Calculated properties

[r2SCAN ΔSCF on r2SCAN+rVV10 geometries] bare, unpassivated (-111) surface of the monoclinic polymorph of ZrO₂, C atom (in C5HF6O2; bonded to O and 2 C; one of 2 alike) of reacted hexafluoroacetylacetone (enol) (split into C5HF6O2 (on Zr) and H (on O)), surface coverage 0.75 nm⁻² (remark: not checked against measurements; other products may be lower): initial-state part of the C 1s shift (relative to C bonded to O and 2 C in gaseous Hhfac, a mean over 2 such atoms) = 0.10 eV
[r2SCAN ΔSCF on r2SCAN+rVV10 geometries] pristine Cu₂O(111), C atom (bonded to 3 C and Ru; one of 2 alike) of intact adsorbed Ru(EtCp)2, surface coverage 0.81 nm⁻² (remark: not checked against measurements; another termination may be more stable; the surface is metastable, as it has a lower form): initial-state part of the C 1s shift (relative to C bonded to 3 C and Ru in gaseous Ru(EtCp)2) = 1.39 eV